## a-SiO2 with 4.1 OH/nm², etch step (*O)SiF3 + HF(g) + H2O(g) → *OH + H2O(g) + SiF4(g) (HF breaking the last Si-O back bond, with H2O as the proton's relay; once the site has reacted with 2 HF), site with one Si atom initially bonded to three F (1.57, 1.57, 1.57 Å) and one O (1.59 Å), 1.45 nm² surface cell
HSE06-D3(BJ)//r2SCAN+rVV10 results
remark: not checked against measurements; one patch of a glass that a learned potential made; one site of one small amorphous model; the surface is metastable, as it has a lower form
joint adsorption energy of both molecules prior to reaction, with negative values for bound states: -1.45 eV
energy change of reaction, separated reactants to products after desorption: -0.02 eV
most favorable ΔEr among the sites examined, with reactants and products both at infinite separation: -0.02 eV
final-state energy before desorption, relative to the separated reactants: -0.97 eV
desorption energy of the two gaseous products together: 0.96 eV